DFT results

compound & space group & theory & volume [Å³/atom] \\
\hline
rhombohedral Cr8Ru5 & R-3m, No. 166 & r2SCAN & 12.4 \\